DFT results

compound; symmetry; functional; result
Ag4Te3; #227; r2SCAN+rVV10; "mean Bader charge (Ag) 0.16 e; mean Bader charge (Te) -0.22 e"
Ag6InGa8; #148; r2SCAN; "mean Bader charge (Ag) -0.15 e; mean Bader charge (In) 0.44 e; mean Bader charge (Ga) 0.06 e"
CaRh3P2; C2/m; r2SCAN; "mean Bader charge (Ca) 1.40 e; mean Bader charge (Rh) -0.25 e; mean Bader charge (P) -0.33 e"
Cr2AsTe6; #162; r2SCAN+rVV10; "mean Bader charge (Cr) 0.95 e; mean Bader charge (As) 0.08 e; mean Bader charge (Te) -0.33 e"
Pb2Zr3Se8; #12; r2SCAN+rVV10; "mean Bader charge (Pb) 1.06 e; mean Bader charge (Zr) 2.05 e; mean Bader charge (Se) -1.03 e"
Rb2LiPuCl6; Fm-3m; r2SCAN+U; "mean Bader charge (Rb) 0.90 e; mean Bader charge (Li) 0.92 e; mean Bader charge (Pu) 2.03 e; mean Bader charge (Cl) -0.79 e"
Pr2NiO4; I4/mmm; r2SCAN+U; "mean Bader charge (Pr) 2.17 e; mean Bader charge (Ni) 1.26 e; mean Bader charge (O) -1.40 e"
AgCuIrO4; Imma; r2SCAN+U; "mean Bader charge (Ag) 0.78 e; mean Bader charge (Cu) 1.17 e; mean Bader charge (Ir) 1.95 e; mean Bader charge (O) -0.98 e"
BaPd12Si6; #166; r2SCAN; "mean Bader charge (Ba) 1.40 e; mean Bader charge (Pd) -0.51 e; mean Bader charge (Si) 0.79 e"
BaIn3Sn; #63; r2SCAN; "mean Bader charge (Ba) 1.31 e; mean Bader charge (In) -0.24 e; mean Bader charge (Sn) -0.60 e"
CuMnS4; #14; r2SCAN; "mean Bader charge (Cu) 0.67 e; mean Bader charge (Mn) 1.27 e; mean Bader charge (S) -0.49 e"
Ca2YTaO6; #14; r2SCAN; "mean Bader charge (Ca) 1.60 e; mean Bader charge (Y) 2.22 e; mean Bader charge (Ta) 3.01 e; mean Bader charge (O) -1.40 e"
Rh5Sn3; #55; r2SCAN; "mean Bader charge (Rh) -0.49 e; mean Bader charge (Sn) 0.81 e"
Sc5Rh; #12; r2SCAN; "mean Bader charge (Sc) 0.58 e; mean Bader charge (Rh) -2.89 e"
AuSb; #8; r2SCAN; "mean Bader charge (Au) -0.44 e; mean Bader charge (Sb) 0.44 e"
AgSc(SeO3)2; #62; r2SCAN; "mean Bader charge (Ag) 0.74 e; mean Bader charge (Sc) 2.18 e; mean Bader charge (Se) 2.09 e; mean Bader charge (O) -1.18 e"